DFT results

| Crystal | Case | Functional | Remark | Monolayer thickness (from the uncoated surface's top atom to the molecules', not counting H) [Å] |
|---|---|---|---|---|
| uncoated rutile-phase SnO2(110) | ordered monolayer of the thiol C12H23F3S (R-SH → RS* + H*, R = 12,12,12-trifluorododecyl, H* on a surface anion), 3.11 molecules per nm², 2 per cell | rev-vdW-DF2 | this kind of calculation missed its lab check; sensitive to the slab's thickness | 10.4 |
| bare Rh(111) | ordered monolayer of the alcohol C18H38O (R-OH → RO* + ½ H2, R = octadecyl), 4.6 molecules per nm², 2 per cell | rev-vdW-DF2 | this kind of calculation missed its lab check | 19.9 |
| β-Si3N4(0001) surface with 6.0 OH/nm² and 6.0 NH/nm² | ordered monolayer of the silanetriol C6H3F5O3Si (O-H* + R-Si(OH)3 → O-Si(OH)2R* + H2O, R = pentafluorophenyl), 2 molecules per nm², 1 per cell | rev-vdW-DF2 | this kind of calculation missed its lab check; the silanes aren't cross-linked | 4.6 |
| clean (101) facet of anatase-phase TiO2 | ordered monolayer of the sulfonic acid C10H5F17O3S (R-SO3H → RSO3* + H*, R = 1H,1H,2H,2H-perfluorodecyl, H* on a surface anion), 3.45 molecules per nm², 2 per cell | rev-vdW-DF2 | this kind of calculation missed its lab check | 14.8 |
| bare Pd(111) | ordered monolayer of the phosphonic acid C12H27O3P (R-PO(OH)2 → RPO3H* + ½ H2, R = dodecyl), 3.81 molecules per nm², 1 per cell | rev-vdW-DF2 | this kind of calculation missed its lab check; r2SCAN+rVV10's magnetism here may be an artefact | 13.0 |
| unfunctionalized ZrN(100) | ordered monolayer of the amine C4H11N (R-NH2 → RNH2*, R = butyl), 4.77 molecules per nm², 1 per cell | rev-vdW-DF2 | this kind of calculation missed its lab check | 7.0 |
| bare Pt(111) | ordered monolayer of the carboxylic acid C9H18O2 (R-COOH → RCOO* + ½ H2, R = octyl), 3.75 molecules per nm², 1 per cell | rev-vdW-DF2 | this kind of calculation missed its lab check | 9.4 |
| bare tetragonal SrTiO3(001), SrO-ended | ordered monolayer of the thiol C10H5F17S (R-SH → RS* + H*, R = 1H,1H,2H,2H-perfluorodecyl, H* on a surface anion), 2.2 molecules per nm², 2 per cell | rev-vdW-DF2 | this kind of calculation missed its lab check | 10.7 |
| (110) face of bare niobium | ordered monolayer of the carboxylic acid C11H5F17O2 (R-COOH → RCOO* + ½ H2, R = 1H,1H,2H,2H-perfluorodecyl), 3.26 molecules per nm², 1 per cell | rev-vdW-DF2 | this kind of calculation missed its lab check; a carboxylate has bent over, and binds through its carbon too | 13.6 |
| bare Ag(111) | ordered monolayer of the carboxylic acid C12H22O2 (R-COOH → RCOO* + ½ H2, R = undec-10-enyl), 4.63 molecules per nm², 1 per cell | rev-vdW-DF2 | this kind of calculation missed its lab check | 14.1 |
| bare θ-TaN(0001), ending in Ta | ordered monolayer of the carboxylic acid C5H10O2 (R-COOH → RCOO* + ½ H2, R = butyl), 5.38 molecules per nm², 2 per cell | rev-vdW-DF2 | this kind of calculation missed its lab check; a carboxylate has bent over, and binds through its carbon too | 6.7 |
| Ge(111) with every atop Ge site capped by one H atom | ordered monolayer of the alkyne C10H18 (Ge-H* + R-C≡CH → Ge-CH=CHR*, R = octyl), 4.81 molecules per nm², 2 per cell | rev-vdW-DF2 | this kind of calculation missed its lab check | 11.3 |